DFT results

Zn at the Σ11 (113)[1-10] symmetric tilt grain boundary in fcc Ir, substituting for Ir, 1.17 solute atoms per nm²; r2SCAN + Landauer transport (remark: this method missed its lab check on pure metals' clean boundaries; may not be converged); specific resistance added to the clean boundary's 0.073 fΩ m²; specific resistance 0.357 fΩ m²; mean electron reflection probability 42.1 %; Landauer conductance per area 1.179 ×10¹⁵ S/m²
SiCl3F* → SiCl3* + F* step on ruthenium/silicon-terminated CsCl-type RuSi(110); harmonic transition-state theory on rev-vdW-DF2 (remark: this method missed its lab check on barriers; the path may rise further; only an estimate, as no saddle converged); log10 of the forward rate constant in s⁻¹ (200 °C) 5.1; log10 of the forward rate constant in s⁻¹ (300 °C) 6.4; log10 of the forward rate constant in s⁻¹ (400 °C) 7.3; log10 of the backward rate constant in s⁻¹ (300 °C, per site at unit coverages) 0.9; log10 of the reaction probability per collision from the gas (300 °C) -6.6
interfacial Zr in the Cu(111)/N-TaN(0001) coincidence interface (N-terminated TaN, WC structure type), interfacial solute density of one atom per 0.66 nm², 4:3 surface cells in coincidence at 30°, TaN side strained by -0.6% and -0.6%; DFT-r2SCAN (remark: not checked against measurements; an idealized interface, with no sites tried inside the TaN; the two sides sheared, so it depends on the coverage); segregation energy from a substitutional site in bulk Cu (negative if bound) (most stable site) -3.09 eV
asymmetrical 24° grain boundary (-2 -8 10 5)/(-11 5 6 3) of hcp Ru; RPBE (remark: not checked against measurements); grain boundary energy 1.85 J/m²
one Na interstitial in porous carbon-doped oxide (SiCOH) with a methyl-to-Si ratio of 2/3, mean of per-cell minimum-energy sites; HSE06 on r2SCAN geometries (remark: not checked against measurements; the glass is a bond-switching model); transition level above valence band (+1/0) 5.88 eV
α-quartz SiO2(0001) terminated by 9.7 geminal silanols per nm², after OH → F exchange of 3.5 per nm², reaction OH(surface) + 1/2 F2(g) → F(surface) + 1/2 O2(g) + 1/2 H2(g), A = 1.44 nm² per surface cell; r2SCAN+rVV10 (remark: not checked against measurements); mean reaction energy (from zero up to this coverage) -0.52 eV
V_O in a-InGaZnO4, mean over samples, E_F = E_c, versus ½O2; DFT-r2SCAN (remark: a learned potential made the glass; not checked against measurements); lowest formation energy plus long-range migration barrier (charge +2) 3.29 eV
O vacancy next to 2 substitutional N on 2 neighboring O sites, near the interface of amorphous Al2O3 on amorphous InGaZnO4, depth in a-Al2O3 = 0.6 Å, relative to interface 1; TASK (remark: one site in one model; a nearby site is lower; a lower state of another sort isn't counted; the defect moves or rebonds away from this site; includes a wider rearrangement of the stack; the same calculation in HSE06 missed its lab check); transition level above valence band of amorphous InGaZnO4 (+4/+1) 0.90 eV; transition level above valence band of amorphous InGaZnO4 (+4/0) 0.83 eV
yttrium-doped wurtzite Ga0.75Sc0.25N (2.08% of cation sites), zero stress, one Ga35Sc12YN48 special quasirandom structure (SQS), single-domain; DFT (LDA) (remark: not checked against measurements); elastic constant C11 296 GPa; elastic constant C12 145 GPa; elastic constant C13 125 GPa; elastic constant C33 257 GPa; elastic constant C44 76 GPa
SiHI adsorbed on the Mo(321) surface; RPBE//rev-vdW-DF2 (remark: the same calculation in rev-vdW-DF2 missed its lab check; some starts fell apart, so it may be short-lived); formation energy (against SiH4(g), HI(g) and H2(g)) -2.01 eV
gaseous Ru(Me-amd)(CO), name: carbonyl(N,N'-dimethylacetamidinato)ruthenium; ωB97M-V//ωB97X-D3(BJ); ground-state spin multiplicity 2
ferroelectric Pca2_1 Hf0.5Zr0.5O2(001) film sandwiched between Ti-terminated TiN(111) electrodes under short-circuit conditions, 8 cation planes thick, ordered alloy, at -1% biaxial strain, rock-salt TiN strained to fit the film, abrupt single-domain model, polarization counted from cubic fluorite; TASK on r2SCAN+rVV10 geometries (remark: the same calculation in HSE06 missed its lab check); electron barrier (interface that the polarization points away from) 1.28 eV; electron barrier (interface that the polarization points toward) 1.13 eV; hole barrier (interface that the polarization points away from) 4.10 eV; hole barrier (interface that the polarization points toward) 4.25 eV
clean W(110), bis(cyclopentadienyl)dihydridomolybdenum adsorbed on a full inhibitor layer of aniline (bound by aniline → C6H6N* + ½ H2; 2.0 per nm²), less one molecule per cell,, slab cell with a surface area of 1.48 nm²; optB88-vdW//r2SCAN+rVV10 (remark: not checked against measurements); molecular adsorption energy (negative if bound) -3.91 eV
gas-phase dissociative electron attachment e⁻ + MoOCl(NEt2) → MoCl(NEt2) + O⁻; r2SCAN-D4//ωB97X-D3(BJ) (remark: not checked against measurements; a ground state's spin is unsure); thermochemical threshold energy at 0 K 5.15 eV
interstitial molecular O2 in amorphous gallium zinc oxide (Ga:Zn = 2:1), site: beside a void, species at charge 0: triplet O2, metal bonds: Zn at 2.34 Å for one O, none for the other O; HISS (remark: a learned potential made the glass; not checked against measurements, and a related check on crystals missed; one site in one model; includes a lasting rearrangement of the glass); effective correlation energy U 0.71 eV
hydroxylated bixbyite In2O3(111) (3.4 bridging OH/nm²) after adsorption of 4.5 HF/nm², A = 1.78 nm² per surface cell; r2SCAN+rVV10 (remark: a rebuilt layer, which a real surface needn't reach); mean Bader charge before the modification (surface In bonded to 1 F of the added atoms) 1.93 e; mean Bader charge after the modification (surface In bonded to 1 F of the added atoms) 2.00 e; mean length of the intact back bonds to O before the modification (surface In bonded to 1 F of the added atoms) 2.179 Å; mean length of the intact back bonds to O after the modification (surface In bonded to 1 F of the added atoms) 2.190 Å
Hf0.5Zr0.5O2:Sn (polar orthorhombic, Pca2_1) with Sn on 6.25% of cation sites and 3.12% of O sites vacant, the vacancies uncompensated, fully relaxed, one Hf15Zr15Sn2O62 SQS, uniform switching through the tetragonal P4_2/nmc structure; HSE06 on r2SCAN+rVV10 geometries (remark: not checked against measurements; the tetragonal structure is distorted); switching barrier 59.9 meV per formula unit
the reaction CH2CO* → CH2* + CO* on Si-terminated CoSi2(111); harmonic transition-state theory on optB88-vdW//rev-vdW-DF2 (remark: the same calculation in rev-vdW-DF2 missed its lab check on barriers); log10 of the forward rate constant in s⁻¹ (200 °C) 2.8; log10 of the forward rate constant in s⁻¹ (300 °C) 4.8; log10 of the forward rate constant in s⁻¹ (400 °C) 6.1; log10 of the backward rate constant in s⁻¹ (300 °C, per site at unit coverages) 1.9; log10 of the reaction probability per collision from the gas (300 °C) -0.2
(O2)_i in amorphous In–Ga–Zn–O (In:Ga:Zn = 1:3:2), adjacent to a void, where the charge 0 state is a triplet O2 molecule with no metal bound to either O; HSE06 (relaxed in HSE06) (remark: a learned potential made the glass; not checked against measurements, and a related check on crystals missed; one site in one model); effective correlation energy U 0.32 eV
gaseous InCpCl2⁻, doublet, rearranged, anion of: dichloro(cyclopentadienyl)indium; ωB97X-D3(BJ); zero-point energy 2.292 eV
HfO2 (amorphous), one H2 molecule, min.-energy site, 1 cell, d(center–nearest atom) = 2.14 Å in pristine glass, min. contact d(H···O) = 2.08 Å; r2SCAN+rVV10 (remark: not checked against measurements; a learned potential made the glass; bonds of the glass change; for the intact gas, which may also react with the glass); solution energy (from the free gas, negative if bound) 0.21 eV; zero-point correction to the solution energy 0.16 eV
bare RuAl(110) following fluorine adsorption, 4.0 × 10¹⁴ cm⁻² F added, A = 1.00 nm² per surface cell; r2SCAN+rVV10 (remark: a rebuilt layer, which a real surface needn't reach; from a provisional projection; r2SCAN+rVV10's magnetism here may be an artefact); mean F-Al ICOHP (added F bonded to 2 Al, with at least one of those over 0.6 Å above it) -4.74 eV; mean F-Al bond order ICOBI (added F bonded to 2 Al, with at least one of those over 0.6 Å above it) 0.36
D019 MoIr3; TASK (remark: not checked against measurements); product ρλ of resistivity and mean free path (constant mean free path, along a) 9.46 ×10⁻¹⁶ Ω m²; product ρλ of resistivity and mean free path (constant mean free path, along c) 8.30 ×10⁻¹⁶ Ω m²; product ρλ of resistivity and mean free path (constant mean free path, averaged over directions) 9.04 ×10⁻¹⁶ Ω m²
single nickel adatom on Ni(111) under a 1.5% biaxial tensile strain; RPBE (remark: not checked against measurements); hopping diffusion barrier in the easiest direction 0.094 eV